r²SCAN run on ZnAl5 (Amm2) finished: imaginary dielectric function ε_2 (interband only) at 3 eV = 4.0, imaginary dielectric function ε_2 (interband only) at 5 eV = 0.98
r²SCAN+rVV10 run on LaBiSb2 (P4/mmm) finished: imaginary dielectric function ε_2 (interband only) at 3 eV = 14, imaginary dielectric function ε_2 (interband only) at 5 eV = 6.3
r²SCAN+rVV10 run on La4PtAsTe2 (P2/m) finished: imaginary dielectric function ε_2 (interband only) at 3 eV = 7.6, imaginary dielectric function ε_2 (interband only) at 5 eV = 8.6
r²SCAN run on Nb12Ge3As (Pmmm) finished: imaginary dielectric function ε_2 (interband only) at 0.5 eV = 81, imaginary dielectric function ε_2 (interband only) at 0.75 eV = 54, imaginary dielectric function ε_2 (interband only) at 1 eV = 42, imaginary dielectric function ε_2 (interband only) at 1.25 eV = 42, imaginary dielectric function ε_2 (interband only) at 1.5 eV = 41, imaginary dielectric function ε_2 (interband only) at 2 eV = 27
r²SCAN run on Ca2Pt6B (Fm-3m) finished: imaginary dielectric function ε_2 (interband only) at 0.5 eV = 33, imaginary dielectric function ε_2 (interband only) at 0.75 eV = 16, imaginary dielectric function ε_2 (interband only) at 1 eV = 19, imaginary dielectric function ε_2 (interband only) at 1.25 eV = 25, imaginary dielectric function ε_2 (interband only) at 1.5 eV = 39, imaginary dielectric function ε_2 (interband only) at 2 eV = 29
r²SCAN run on ordered Mg2In2.5Ga0.5 (P4/mmm) finished: imaginary dielectric function ε_2 (interband only) at 3 eV = 6.9, imaginary dielectric function ε_2 (interband only) at 5 eV = 1.2
r²SCAN run on beta-FeB (Pnma) finished: imaginary dielectric function ε_2 (interband only) at 3 eV = 12, imaginary dielectric function ε_2 (interband only) at 5 eV = 9.2
r²SCAN run on Pd5Se8 (F-43m) finished: imaginary dielectric function ε_2 (interband only) at 0.5 eV = 17, imaginary dielectric function ε_2 (interband only) at 0.75 eV = 28, imaginary dielectric function ε_2 (interband only) at 1 eV = 35, imaginary dielectric function ε_2 (interband only) at 1.25 eV = 22, imaginary dielectric function ε_2 (interband only) at 1.5 eV = 30, imaginary dielectric function ε_2 (interband only) at 2 eV = 23